[PBEsol on HSE06 geometries] diamond cubic Si (space group Fd-3m), In on Si's site next to interstitial Fe, charge 0, spin 3/2, about C2v symmetry, nucleus: Si with 4 Si at 2.35 to 2.39 Å and 1 Fe at 2.81 Å, 2.81 Å from the atom with the most spin (remark: the isotropic part lacks core polarization): isotropic ²⁹Si hyperfine coupling a = -4.45 MHz, axial ²⁹Si hyperfine coupling b (A∥ = a + 2b) = 0.79 MHz